DFT-LDA predicts that the HgPt4La(210) surface (F-43m) has a specific surface energy of 1.84 J/m^2. r²SCAN+U predicts that VZn2O4 (Imma) has a net magnetization of 0.00 μ_B/atom. r²SCAN+rVV10 predicts that Hg2Cd2TeSe3 (C2) has an E_f of -0.43 eV per atom. r2SCAN meta-GGA gives Ca5Ga2 (C2/c) a maximum magnetic moment on an individual atom of 0.13 Bohr magnetons, a magnetization of 0.00 T, a magnitude of the spin polarisation of the Fermi-level density of states of 96 % and an E(lowest non-FM order) − E(FM) of 16 meV per magnetic atom. r2SCAN meta-GGA predicts that the A15 IrNb3(221) surface has a specific surface energy of 2.91 J/m^2. r²SCAN+rVV10 predicts that the (100) surface of Ca2InThTe4 (I4/mmm) has a work function Φ of 2.88 eV. r2SCAN meta-GGA gives Pt2MnAl (I4/mmm) an E_f of -0.91 eV per atom. r2SCAN meta-GGA gives Sn2Ti2N (P6_3/mmc) an E_f of -0.84 eV per atom.